DFT results

Ti₄GaSn [P6̄m2] was studied in HISS, where its N(E) within ~0.4 eV of EF equals 0.449 states/eV per atom.

In the lab, undoped BN (hexagonal, P63/mmc) shows a band gap of 6.4 eV (approximate). Within rVV10, Pb substituting for B in h-BN [P63/mmc] (1 in 24) is found to have a calculated largest gap near EF of 2.839 eV and a calculated electronic gap between occupied and empty levels of 0.000 eV.

Within TM, a (010) slab of LaTaN₂O [P2₁/m] (film thickness 5.8 Å) is found to have an ionization energy of 4.15 eV.

A (010) slab of CuPdBiSe₃ [P2₁2₁2₁] (film thickness 4.0 Å) was studied in PET-MAD-S 1.6 (machine-learned potential), where its surface energy per unit area equals 0.51 J/m².

A (010) slab of La₂AgF₈ [C2/m] (film thickness 5.6 Å) was studied in DFT-r2SCAN, where its N(E) within ~0.2 eV of EF equals 0.387 states/eV per atom.

Within r2SCAN+rVV10, a (110) slab of La₂Ni₂O₅ [P4₂/m] (film thickness 9.3 Å) is found to have an electron affinity of 1.73 eV.

Within DFT-PBEsol, a (100) slab of Li₂TlMnBr₆ [P1̄] (film thickness 10.4 Å) is found to have a largest single-site spin moment (m_max) of 3.650 μ_B.

Within DFT-HSE06, CaPd12Sn3 [P4/mmm] is found to have an enthalpy of formation of -0.67 eV atom⁻¹.